Computed values

Crystal & Symmetry & Method & Result \\
\hline
SrAg2RuF8 & P2/m & r2SCAN & EFG V$_{zz}$ (Ru) 17.2 ×10²¹ V/m²; ruthenium electric field gradient (EFG) asymmetry parameter 0.32; Ru quadrupolar coupling constant C$_{Q}$ (absolute value) 192 MHz; highest-frequency Ru NQR line 56.4 MHz \\
monoclinic Al3 Ga2 Hf2 & No. 12 & r2SCAN & EFG V$_{zz}$ (Hf) -15.2 ×10²¹ V/m²; hafnium electric field gradient (EFG) asymmetry parameter 0.39; Hf quadrupolar coupling constant C$_{Q}$ (absolute value) 1236 MHz; highest-frequency Hf NQR line 261 MHz; EFG V$_{zz}$ (Ga) 2.57 ×10²¹ V/m²; gallium electric field gradient (EFG) asymmetry parameter 0.60 \\